Calculated properties

DD-PBE0 on HSE06 geometries predicts that a pair made of a fluorine atom occupying an oxygen lattice site and a niobium atom occupying a zirconium lattice site (F$_\text{O}$–Nb$_\text{Zr}$) in monoclinic ZrO$_{2}$ [No. 14] (charge 0, spin 1, on the O site with 3 Zr at a mean 2.09 Å, about C1 symmetry, nucleus: Zr with 7 O at 2.06 to 2.27 Å, 3.38 Å from the atom with the most spin) (remark: hardly checked against measurements for such a metal; the isotropic part is numerically unsure by about 3 MHz; the isotropic part lacks core polarization) has an isotropic component of the ⁹¹Zr hyperfine tensor of -4.01 MHz. r2SCAN on HSE06 geometries gives a pair made of a carbon atom occupying an oxygen lattice site and a tungsten atom occupying a hafnium lattice site (C$_\text{O}$–W$_\text{Hf}$) in HfZrO$_{4}$ [No. 7] (polar orthorhombic phase, Hf and Zr in alternate (001) planes, charge -1, spin 1/2, on the O site with 1 Hf and 2 Zr at a mean 2.11 Å, about C1 symmetry, nucleus: Zr with 6 O at 2.10 to 2.28 Å and 1 C at 2.15 Å, 3.53 Å from the atom with the most spin) (remark: hardly checked against measurements for such a metal; the isotropic part is numerically unsure by about 3 MHz; the isotropic part lacks core polarization; in a test radical the isotropic part was over 25% off the all-electron value) an isotropic component of the ⁹¹Zr hyperfine tensor of 7.16 MHz. PBEsol on HSE06 geometries predicts that Zr on Si's site next to interstitial O in α-quartz SiO2 [P3221] (charge +1, spin 1/2, about C1 symmetry, nucleus: Zr with 6 O at 1.89 to 2.52 Å, part of the defect, 2.32 Å from the atom with the most spin) (remark: the isotropic part is numerically unsure by about 3 MHz; the isotropic part lacks core polarization) has an isotropic component of the ⁹¹Zr hyperfine tensor of 2.23 MHz.